DFT results

At the r2SCAN ΔSCF on r2SCAN+rVV10 geometries level, a Hf atom (in a molecule with no bond to the surface; bonded to O and 11 C) of intact adsorbed Hf(MeCp)2Me(OMe) on am-SiO2 with a surface OH concentration of 4.1 per nm² (0.69 nm⁻² coverage) (remark: not checked against measurements; one small patch, and a learned potential made the glass; the surface is metastable, as it has a lower form; less sure for a transition metal in a compound) shows a core-level Hf 4f7/2 binding-energy shift (relative to Hf bonded to O and 11 C in gaseous Hf(MeCp)2Me(OMe)) of 0.48 eV, an initial-state part of the Hf 4f7/2 shift (relative to Hf bonded to O and 11 C in gaseous Hf(MeCp)2Me(OMe)) of 1.10 eV and a final-state (screening) part of the Hf 4f7/2 shift (relative to Hf bonded to O and 11 C in gaseous Hf(MeCp)2Me(OMe)) of -0.62 eV.
According to HSE06 ΔSCF on r2SCAN+rVV10 geometries, a Cl atom (bonded to Zn, and to Zn of the surface) of intact adsorbed ZnCl2 on am-InGaZnO4 with a surface OH concentration of 6.9 per nm² (0.86 nm⁻² coverage) (remark: its lab check passed, but had no case like this; one small patch, and a learned potential made the glass; the surface is metastable, as it has a lower form; a bond of the surface opens) has a Cl 2p3/2 binding energy (referenced to the vacuum level of the adsorbate-free surface, calibrated to one measured line) of 203.98 eV.
At the r2SCAN+rVV10 level, C on Te's site in free-standing monolayer GaTe (remark: a lower bound, as the guest's own compounds aren't counted; not checked against measurements) shows a formation energy of the defect in its neutral state, Ga-rich, with C from graphite of 3.22 eV and a formation energy of the defect in its neutral state, Te-rich, with C from graphite of 3.94 eV.
At the r2SCAN on r2SCAN+rVV10 geometries level, an N atom (bonded to N and C, and to Hf of the surface) of intact adsorbed benzotriazole on amorphous HfO2 with 6.7 OH per nm² (coverage 0.84 per nm²) (remark: one small patch, and a learned potential made the glass) shows a ground-state Bader charge of N of -0.65 e, a Bader atomic charge q(N) in the core-hole final state, hole charge counted of -0.77 e and a Bader electrons gained by the adsorbate upon core-hole creation (overestimates the charge transfer) of 0.18.
At the r2SCAN+rVV10 level, initially clean Mo(100) after adsorption of 5.1 N atoms per nm² (lateral cell area of 0.79 nm²) (remark: r2SCAN+rVV10's magnetism here may be an artefact) shows a mean Bader charge before modification of surface Mo bonded to 2 N of the added atoms of -0.10 e, a mean net atomic charge (Bader) after modification, surface Mo with 2 added N neighbors of 0.48 e, an initial mean bond distance to back-bonded Mo neighbours, intact bonds, for surface Mo that takes up 2 added N of 2.713 Å and a mean Mo–Mo back-bond length after modification, intact back bonds of surface Mo bonded to 2 added N of 2.866 Å.
According to optB88-vdW//rev-vdW-DF2, I abstraction from CuI* by Al(N(CH3)2)2* to produce Cu* and Al(N(CH3)2)2I* on the Al-terminated θ-CuAl2(001) slab (remark: the same calculation in rev-vdW-DF2 missed its lab check) has an Ea relative to separately adsorbed reactants of 0.52 eV.
At the B2GP-PLYP-D3(BJ)//ωB97X-D3(BJ) level, the gas-phase dissociation HfPhCl3 → HfPhCl2 + Cl (remark: not checked against measurements) shows a bond dissociation energy D_0 of 5.43 eV.
At the DFT-PBEsol level, Cr3Si-type Nb3Si (r2SCAN-relaxed structure) (remark: the lattice has imaginary phonons at 295 K in one or more functionals) shows a ballistic conductance per unit area across the (001) plane of 0.766 ×10¹⁵ S/m², a ballistic conductance per unit area across the (110) plane of 0.817 ×10¹⁵ S/m² and a ballistic conductance per unit area across the (111) plane of 0.840 ×10¹⁵ S/m².
According to LAK on r2SCAN geometries, crystalline InGaZnO4 (R3m) at a substitutional Al doping level of 1.4×10²¹/cm³ (Zn-site fraction 11.1%) (Ga/Zn layer-ordered crystal, periodic neutral dopants, pristine r2SCAN cell, no SOC) (remark: not checked against measurements) has a doping-induced valence band edge shift (aligned at the host cores) of -0.145 eV, a remaining spectral weight at the top of the valence band of 77 %, an Al-projected weight of the valence-band edge of 0.1 %, a doping-induced conduction band edge shift (aligned at the host cores) of -0.036 eV, an unfolded spectral weight of the conduction band minimum of 100 % and a fraction of the conduction band edge state on aluminum of 0.7 %.
At the r2SCAN-D4//ωB97X-D3(BJ) level, the gas-phase ion-pair formation e⁻ + BCl(OH2) → BCl⁻ + H2O⁺ + e⁻ (remark: not checked against measurements) shows a thermochemical onset at 0 K of 12.28 eV.
According to DFT-r2SCAN, substitutional Cu on the Ga site (Cu_Ga) in gallium arsenide (GaAs) (lowest-energy configuration for each charge state) has a defect relaxation volume in charge state -1 at EF = E_VBM of -5.4 Å³, a defect relaxation volume in charge state -1 at EF = E_CBM of -23.2 Å³, a lower bound over defect orientations of the formation energy change per unit tensile biaxial strain in the (001) plane, charge -1, Fermi level at VBM of -27 meV/%, a maximum dE_f/dε over defect orientations for biaxial tensile strain in the (001) plane, q = -1, EF at the VBM of 56 meV/%, a strain derivative of the defect formation energy for uniaxial stress along [110] (tensile strain positive), charge state -1, EF at the VBM, minimum over defect orientations of -13 meV/% and a max ∂E_form/∂ε for [110] uniaxial stress, tension positive, maximum taken over orientations, charge state q = -1, εF = VBM of 27 meV/%.
According to DFT-HSE06, substitutional Y on the Si site (Y_Si) in beta-silicon nitride (μ_tot(q = +1) = 2 μB, μ_tot(q = 0) = 1 μB) (remark: it has rearranged away from the named sites; such energies were too low in their lab check) has a vertical emission energy for radiative capture of an electron by the defect in charge state +1 of 4.53 eV and a vertical excitation energy from the VBM to the defect level, initial charge state +1 of 1.23 eV.
According to DFT-r2SCAN, heavily doped Ge (Fd-3m) with In substituting for 1.85% of the host atoms (8.1×10²⁰ cm⁻³) (periodically repeated neutral dopants, lattice constants fixed at the undoped r2SCAN values, no SOC, L-point conduction band edge) (remark: not checked against measurements) has a distance of the Fermi level below the top of the valence band when as many holes are added to the undoped host's rigid bands of 0.364 eV and a N(EF) of the undoped host with rigid bands at the same hole concentration of 3.7e+21 per eV per cm³.
At the LC-ωPBE level, a Si dangling bond (backed by three Si, a centre of the Pb family) near the interface of SiO2 layer on Si(110) (0.9 Å into the Si from interface 1, total charge 0, reaction: Si• + NH3 → Si-NH2 + H) (remark: one path at one site in one model; the released atom ends up bonded, not free; an end point may not be fully relaxed; the path dips below its start; not checked against measurements) shows a reaction energy ΔEr (EFS − EIS) of 0.13 eV.
According to HSE06-D3(BJ)//r2SCAN+rVV10, the reaction GeH4(g) → GeH3* + H* (dissociative adsorption; GeH3 goes to the Ga adatom and H to the N rest atom) at an adatom and the nearest rest atom (bare Ga and bare N) on clean GaN(000-1)-2×2 with Ga adatoms (1.05 nm² cell) (remark: not checked against measurements) has an adsorption energy prior to reaction, negative for binding of -0.67 eV and an E(product) − E(separated reactants) of -3.51 eV.
According to DFT-PBEsol, interstitial B in HfZrO4 (Pc) (an ordered alloy, in the lowest form on its migration path) (remark: a rival form or path lies close; not checked against measurements) has a defect relaxation volume in charge state -1 at EF = E_VBM of 6.9 Å³ and a defect relaxation volume in charge state -1 at EF = E_CBM of 4.7 Å³.